First-principles data

BaPdCr2O8 [P-3, No. 147] was studied in r²SCAN, where its magnetisation equals 0.13 T. K4NaPu3O12 [Im-3m, No. 229] was studied in r²SCAN, where its magnetisation equals 0.11 T. Ba4AgSn [C2/c, No. 15] was studied in r²SCAN, where its magnetisation equals 0.011 T. Within r²SCAN, Fe6Ge5 [C2/m, No. 12] is found to have a magnetisation of 1.02 T and a spin polarisation at Fermi level of -28 %. Within r²SCAN, Sc8GaSn2 [C2/m, No. 12] is found to have a magnetisation of 0.090 T and a spin polarisation at Fermi level of 40 %. Within r²SCAN, Y2ScCu [P4mm, No. 99] is found to have a magnetisation of 0.18 T and a spin polarisation at Fermi level of -19 %. K3AgZn2F9 [P-3m1, No. 164] was studied in r²SCAN, where its magnetisation equals 0.055 T and its spin polarisation at Fermi level equals -100 %. Am4OBr6 [P63mc] was studied in r2SCAN+rVV10, where its magnetisation equals 1.08 T. Within r²SCAN, Al2AmS4 [Cccm] is found to have a magnetisation of 0.51 T. Sr2MnPt3Sb4 [P-4m2] was studied in r²SCAN, where its magnetisation equals 0.20 T and its spin polarisation at Fermi level equals -12 %. RbK2VF6 [P21/c] was studied in r2SCAN+U, where its magnetisation equals 0.13 T. Cr2Rh3Ir3 [P-6m2, No. 187] was studied in r²SCAN, where its magnetisation equals 0.13 T and its spin polarisation at Fermi level equals 28 %. Within r²SCAN, SrFeAl3 [Pm-3m, No. 221] is found to have a magnetisation of 0.11 T and a spin polarisation at Fermi level of 52 %. Zr4Zn2C [Fd-3m] was studied in r²SCAN, where its magnetisation equals 0.067 T and its spin polarisation at Fermi level equals -5 %. Fe2Pd8Pt [C2/m] was studied in r²SCAN, where its magnetisation equals 0.71 T and its spin polarisation at Fermi level equals -55 %. Within r²SCAN, Ti6Mn5In [Immm, No. 71] is found to have a magnetisation of 0.42 T and a spin polarisation at Fermi level of -33 %. Within r2SCAN+rVV10, BaYBi [I4/mmm] is found to have a magnetisation of 0.11 T and a spin polarisation at Fermi level of 55 %. Within r²SCAN, Sr12Ga6Sn [Im-3] is found to have a magnetisation of 0.074 T and a spin polarisation at Fermi level of 55 %. Within r²SCAN, Sr3Ni2Zn2P4 [P-3m1, No. 164] is found to have a magnetisation of 0.016 T and a spin polarisation at Fermi level of -37 %. Within r²SCAN, Ti4VFe5 [P4/mmm] is found to have a magnetisation of 0.24 T and a spin polarisation at Fermi level of 3 %. Within r²SCAN, Eu2ZnN2 [I4/mmm, No. 139] is found to have a magnetisation of 1.93 T and a spin polarisation at Fermi level of 92 %. Within r2SCAN+rVV10, KCeInSe3 [P21/m, No. 11] is found to have a magnetisation of 0.046 T and a spin polarisation at Fermi level of 92 %. Within r²SCAN, Nb6GaSb [Pm-3, No. 200] is found to have a magnetisation of 0.082 T and a spin polarisation at Fermi level of -9 %. LaW9O28 [P6mm, No. 183] was studied in r2SCAN+U, where its magnetisation equals 0.022 T and its spin polarisation at Fermi level equals 78 %. CuMnSe4 [P21/c] was studied in r²SCAN, where its magnetisation equals 0.40 T and its spin polarisation at Fermi level equals 73 %. YZr5O12 [P1, No. 1] was studied in r²SCAN, where its magnetisation equals 0.055 T. Within r²SCAN, SrNi5P2 [Immm, No. 71] is found to have a magnetisation of 0.045 T and a spin polarisation at Fermi level of -13 %. Within r2SCAN+U, dicesium neptunyl tetrachloride [C2/m, No. 12] is found to have a magnetisation of 0.044 T. Within r2SCAN+U, Ba3FeSn2O9 [P-3m1] is found to have a magnetisation of 0.23 T and a spin polarisation at Fermi level of 97 %. RbV(SO4)2 [P-3] was studied in r2SCAN+U, where its magnetisation equals 0.14 T. AgMnP2O7 [P21/c, No. 14] was studied in r2SCAN+U, where its magnetisation equals 0.36 T. Tl3PbU3Se8 [R-3m] was studied in r2SCAN+rVV10, where its magnetisation equals 0.17 T and its spin polarisation at Fermi level equals 100 %.